First-principles data

compound  space group  system  functional  remark  result
Li2SiN2  I4/mmm  -  DFT-PBEsol  -  m_h* (harmonic average over directions) 1.292 m₀; elastic constant C11 62.73 GPa; elastic constant C12 23.09 GPa; elastic constant C13 38.73 GPa; elastic constant C33 151.1 GPa
SrGaSiH  P3m1, trigonal  -1% (0001) biaxial strain  DFT-PBEsol  doubtful  m_h* (harmonic average over directions) 0.589 m₀